{"formula": "Rb2AuBi", "sg": "Cmcm, no. 63", "case": "K-for-Rb substitution, 1 out of 16", "xc": "LC-ωPBE", "calculated largest gap near EF [eV]": 5.890, "calculated E_gap (HOMO-LUMO) [eV]": 5.890}
{"formula": "ZrO2", "sg": "Pca21, no. 29", "case": "Hf-for-Zr substitution, 1 out of 8", "xc": "HSE06@PBE", "calculated largest gap near EF [eV]": 5.866, "calculated E_gap (HOMO-LUMO) [eV]": 5.866, "measured": "ZrO2 (phase not stated): band gap = 5.8 eV (gate oxide)"}